Crystal, Symmetry, System, Method, Result
Ti6Cr5Al, "Immm, orthorhombic", -, MS-PBEl, density of states within about 0.4 eV of the Fermi level 1.031 states/eV per atom; spin polarisation near the Fermi level -55.00 %; largest spin moment on one atom 1.969 μB
C2H4P4, "Cc, monoclinic", 3 GPa, HSE06+D3, theoretical band gap 1.7 eV